{"compound": "potassium trifluoroargentate(II)", "space_group": "Pnma, orthorhombic", "method": "r2SCAN-L", "density of states within about 0.4 eV of the Fermi energy [states/eV per atom]": 0.298}
{"compound": "NiTi2", "space_group": "Fd-3m, cubic", "method": "DFT (r2SCAN)", "density of states within about 0.4 eV of the Fermi energy [states/eV per atom]": 1.231}
{"compound": "CuMg7O8", "space_group": "P4/mmm, tetragonal", "system": "neutral magnesium vacancy defect (site 1 of 4), 32 atoms per supercell", "method": "DFT (r2SCAN)", "remark": "doubtful: a missing or small moment may come from starting with too little spin, or none", "density of states within about 0.4 eV of the Fermi energy [states/eV per atom]": 0.036}
{"compound": "Ni4PdS8", "space_group": "F-43m, cubic", "method": "DFT (PBEsol)", "density of states within about 0.4 eV of the Fermi energy [states/eV per atom]": 0.488, "Hill-averaged shear modulus GH [GPa]": 24.69, "VRH Young's modulus [GPa]": 67.60, "C11 [GPa]": 112.8, "C12 [GPa]": 72.64, "C44 [GPa]": 28.37}
{"compound": "Ir4La2MgSi3", "space_group": "C222, orthorhombic", "system": "nickel atom occupying an iridium lattice site (site 2 of 3), 1 out of 12", "method": "DFT (r2SCAN)", "density of states within about 0.4 eV of the Fermi energy [states/eV per atom]": 0.544}
{"compound": "Zn8Au3AgTi4", "space_group": "I4/mmm, tetragonal", "method": "SOGGA", "density of states within about 0.4 eV of the Fermi energy [states/eV per atom]": 0.867}
{"compound": "Pt2TaSe6", "space_group": "P-3m1, trigonal", "system": "vanadium atom occupying a tantalum lattice site, 1 out of 4", "method": "DFT-LDA", "density of states within about 0.4 eV of the Fermi energy [states/eV per atom]": 0.291, "spin polarization ratio near the Fermi energy [%]": 14.75, "total magnetic moment per cell [μB]": 2.241, "largest single-site spin moment (m_max) [μB]": 1.691}
{"compound": "Mo2Hf2C3", "space_group": "P-1, triclinic", "method": "HSEsol", "density of states within about 0.4 eV of the Fermi energy [states/eV per atom]": 0.329}
{"compound": "plutonium monophosphide", "space_group": "Fm-3m, cubic", "method": "HSE12s", "density of states within about 0.4 eV of the Fermi energy [states/eV per atom]": 1.220, "spin polarization ratio near the Fermi energy [%]": 97.04, "largest single-site spin moment (m_max) [μB]": 4.693, "experimental value": "ordered moment 0.77 μB (NaCl type, for Pu, neutron diffraction)"}
{"compound": "SnPt3La", "space_group": "P4mm, tetragonal", "system": "neutral native lanthanum interstitial, 30 atoms per supercell", "method": "r2SCAN+SOC", "density of states within about 0.4 eV of the Fermi energy [states/eV per atom]": 0.458}
{"compound": "Rh3Ta4", "space_group": "P6/mmm, hexagonal", "system": "neutral tantalum vacancy defect (15-fold site), 28 atoms per supercell", "method": "r2SCAN+SOC", "density of states within about 0.4 eV of the Fermi energy [states/eV per atom]": 0.690}
{"compound": "GaZr2N", "space_group": "R3m, rhombohedral", "system": "neutral zirconium vacancy defect (site 1 of 2), 28 atoms per supercell", "method": "DFT (r2SCAN)", "density of states within about 0.4 eV of the Fermi energy [states/eV per atom]": 0.375}